First-principles data

Calculations on a Ga atom (bonded to 5 O; 2.07 Å from the defect) at an O vacancy holding two H (charge 0; as two H on metals; the missing O was bonded to 3 Ga; nearest metals Ga at 1.6 Å, Ga at 2.1 Å, Ga at 2.8 Å, Ga at 2.9 Å and Zn at 3.3 Å) in a-InGaZnO4 (cooling rate 3 K/ps) with HSE06 on r2SCAN geometries (remark: such values missed their lab check; a learned potential made the glass; includes a lasting rearrangement of the glass) yield a C_Q (e²qQ/h) of ⁷¹Ga of 22.3 MHz.